HfTaS3Se (P3m1, trigonal) was studied in PBE+D3(BJ), where its a-axis lattice constant equals 3.495 Å and its c lattice constant equals 11.70 Å.
The (11-20) surface of TaSi3C4 (P3m1) (4.7 Å film) was studied in RPBE, where its work function equals 4.45 eV.
the PtTe(11$\bar{2}$0) surface (R$\bar{3}$m, rhombohedral) (5.9 Å thick) was studied in WC, where its DOS within ~0.2 eV of E$_F$ equals 0.644 states/eV per atom.
Measurements on undoped Si3N4 (amorphous) find a band gap of 5.0 eV (298 K). Within r2SCANh, In substituting for Si in willemite-II Si3N4 (I-43d) (16.7% In) is found to have a calculated maximum gap around the Fermi energy of 3.806 eV, a calculated ε(lowest unoccupied) − ε(highest occupied) of 0.000 eV, a net magnetic moment of the simulation cell (spin only) of 1 μB and a largest atomic spin magnetic moment of 0.133 μB.
SnCSi$_6$ (Pm, monoclinic) was studied in DFT-r2SCAN, where its highest phonon frequency at q = 0 for the cell used in the calculation equals 738.0 cm⁻¹.
Substitutional As on the N site (As$_\text{N}$) (site 1 of 2) in TaNbN (P31m, trigonal) (1 of 9 replaced) was studied in SCAN (remark: doubtful: it includes the strain energy of another functional's geometry), where its substitution energy E$_{sub}$ equals 4.91 eV.
Within PET-OMat-S (machine-learned potential), the Ni$_2$GeSi(100) surface (Pmn2$_1$, orthorhombic) (8.5 Å thick) is found to have a γ$_{surf}$ of 1.52 J m⁻².
Within PBE+D3(BJ), substitutional Sb on the S site (Sb$_\text{S}$) (site 3 of 3) in ZrTiS$_3$Se (P3m1, trigonal) (1 of 12 replaced) (remark: doubtful) is found to have a net magnetic moment of the simulation cell (spin only) of 0.244 μB and a largest atomic spin magnetic moment of 0.033 μB.